Calculated properties

Q: What does CCSD(T)//ωB97X-D3(BJ) give for electron-impact ion-pair formation from gas-phase PHCl giving PH⁺ and Cl⁻ (remark: not checked against measurements)?
A: The thermochemical threshold E$_{th}$(0 K) is 9.83 eV.

Task: estimate the B2GP-PLYP-D3(BJ)//ωB97X-D3(BJ) result for F⁻ formation from gaseous SiF$_3$(OCH$_2$CF$_3$) by electron-induced ion-pair dissociation, leaving a rearranged SiF$_2$(OCH$_2$CF$_3$)⁺ fragment (remark: not checked against measurements).
Answer: thermochemical threshold E$_{th}$(0 K) 10.10 eV

Task: estimate the B2GP-PLYP-D3(BJ)//ωB97X-D3(BJ) result for the gas-phase dissociative electron attachment e⁻ + Si(NMe2)3(OiPr) → Si(NMe2)3⁻ + OiPr (remark: not checked against measurements).
Answer: thermochemical threshold E$_{th}$(0 K) 4.36 eV

Q: What does B2GP-PLYP-D3(BJ)//ωB97X-D3(BJ) give for the gas-phase electron-impact dissociative ionization Pt(CO)$_3$ + e⁻ → CO⁺ + Pt(CO)$_2$ + 2e⁻ (remark: not checked against measurements)?
A: The thermochemical threshold E$_{th}$(0 K) is 15.01 eV.

Task: estimate the ωB97M-V//ωB97X-D3(BJ) result for the gas-phase dissociative electron attachment e⁻ + Ni(NMe2)2 → Ni(NMe2) + NMe2⁻ (remark: not checked against measurements; a ground state's spin is unsure).
Answer: thermochemical threshold E$_{th}$(0 K) 2.33 eV

Task: estimate the r2SCAN-D4//ωB97X-D3(BJ) result for the gas-phase dissociative ionization e⁻ + SiCl3(NEtMe) → SiCl3⁺ + NEtMe + 2 e⁻ (remark: not checked against measurements).
Answer: thermochemical threshold E$_{th}$(0 K) 11.73 eV

Task: estimate the ωB97M-V//ωB97X-D3(BJ) result for the gas-phase DEA reaction e⁻ + PtS → Pt⁻ + S (remark: not checked against measurements; includes a large, rough spin-orbit shift).
Answer: thermochemical threshold E$_{th}$(0 K) 1.96 eV

Q: What does PBE0-D3(BJ)//ωB97X-D3(BJ) give for the gas-phase ion-pair formation e⁻ + GaMe3(C2H4) → GaMe3⁻ + C2H4⁺ + e⁻ (remark: not checked against measurements)?
A: The thermochemical threshold E$_{th}$(0 K) is 10.56 eV.

Q: What does CCSD(T)//ωB97X-D3(BJ) give for electron-impact ion-pair formation from gas-phase CrS$_2$ giving CrS⁺ and S⁻ (remark: not checked against measurements; some of this molecule's thresholds have a large triples correction)?
A: The thermochemical threshold E$_{th}$(0 K) is 8.94 eV.

Task: estimate the PBE0-D3(BJ)//ωB97X-D3(BJ) result for the gas-phase dissociative ionization e⁻ + TaCl4(dmp) → TaCl4⁺ + dmp + 2 e⁻ (dmp: 3-dimethylaminopropyl) (remark: not checked against measurements).
Answer: thermochemical threshold E$_{th}$(0 K) 10.25 eV

Q: What does PBE0-D3(BJ)//ωB97X-D3(BJ) give for the gas-phase dissociative ionization e⁻ + ScMe2(OH) → ScMe(OH)⁺ + CH3 + 2 e⁻ (remark: not checked against measurements)?
A: The thermochemical threshold E$_{th}$(0 K) is 8.82 eV.

Q: What does CCSD(T)//ωB97X-D3(BJ) give for the gas-phase dissociative ionization e⁻ + GaH2(OSiMe3) → GaH(OSiMe3)⁺ (rearranged) + H + 2 e⁻ (remark: not checked against measurements)?
A: The thermochemical threshold E$_{th}$(0 K) is 10.21 eV.

Q: What does ωB97M-V//ωB97X-D3(BJ) give for dissociative electron attachment to gas-phase ZnCl(NSi$_2$H$_6$) forming NSi$_2$H$_6$⁻ and ZnCl (remark: not checked against measurements)?
A: The thermochemical threshold E$_{th}$(0 K) is 0.89 eV.

Q: What does ωB97M-V//ωB97X-D3(BJ) give for the gas-phase dissociative electron attachment e⁻ + HfH(NMe2) → HfH + NMe2⁻ (remark: not checked against measurements; the spin-orbit correction may lower a closed shell slightly too much)?
A: The thermochemical threshold E$_{th}$(0 K) is 3.55 eV.

Q: What does B2GP-PLYP-D3(BJ)//ωB97X-D3(BJ) give for the gas-phase ion-pair formation e⁻ + AsHEt → AsEt⁺ + H⁻ + e⁻ (remark: not checked against measurements)?
A: The thermochemical threshold E$_{th}$(0 K) is 10.73 eV.

Q: What does ωB97M-V//ωB97X-D3(BJ) give for the gas-phase dissociative ionization e⁻ + HfMe3 → HfMe2⁺ + CH3 + 2 e⁻ (remark: not checked against measurements)?
A: The thermochemical threshold E$_{th}$(0 K) is 9.50 eV.

Task: estimate the r2SCAN-D4//ωB97X-D3(BJ) result for the gas-phase electron-impact dissociative ionization PtCl(CO)$_2$ + e⁻ → Cl⁺ + Pt(CO)$_2$ + 2e⁻ (remark: not checked against measurements).
Answer: thermochemical threshold E$_{th}$(0 K) 15.33 eV

Task: estimate the CCSD(T)//ωB97X-D3(BJ) result for the gas-phase electron-impact dissociative ionization PtBr(CO)$_2$ + e⁻ → CO⁺ + PtBr(CO) + 2e⁻ (remark: not checked against measurements).
Answer: thermochemical threshold E$_{th}$(0 K) 15.01 eV

Task: estimate the r2SCAN-D4//ωB97X-D3(BJ) result for electron-impact ion-pair formation from gas-phase TiF(NH$_3$) giving Ti(NH$_3$)⁺ and F⁻ (remark: not checked against measurements; a ground state's spin is unsure).
Answer: thermochemical threshold E$_{th}$(0 K) 8.25 eV

Task: estimate the ωB97M-V//ωB97X-D3(BJ) result for electron-impact ion-pair formation from gas-phase GaH$_2$(OH$_2$) giving GaH(OH$_2$)⁺ and H⁻ (remark: not checked against measurements).
Answer: thermochemical threshold E$_{th}$(0 K) 8.35 eV

Task: estimate the CCSD(T)//ωB97X-D3(BJ) result for the gas-phase electron-impact dissociative ionization MoO$_2$H + e⁻ → H⁺ + MoO$_2$ + 2e⁻ (remark: not checked against measurements; some of this molecule's thresholds have a large triples correction).
Answer: thermochemical threshold E$_{th}$(0 K) 16.66 eV

Task: estimate the B2GP-PLYP-D3(BJ)//ωB97X-D3(BJ) result for the gas-phase dissociative electron attachment e⁻ + SiHF2 → SiHF + F⁻ (remark: not checked against measurements).
Answer: thermochemical threshold E$_{th}$(0 K) 1.89 eV

Task: estimate the CCSD(T)//ωB97X-D3(BJ) result for the gas-phase dissociative ionization e⁻ + MoO(NH2)2 → Mo(NH2)2 + O⁺ + 2 e⁻ (remark: not checked against measurements; a large triples correction; a ground state's spin is unsure).
Answer: thermochemical threshold E$_{th}$(0 K) 20.23 eV

Task: estimate the r2SCAN-D4//ωB97X-D3(BJ) result for the gas-phase dissociative ionization e⁻ + Si(O)Me → SiMe + O⁺ + 2 e⁻ (remark: not checked against measurements).
Answer: thermochemical threshold E$_{th}$(0 K) 20.00 eV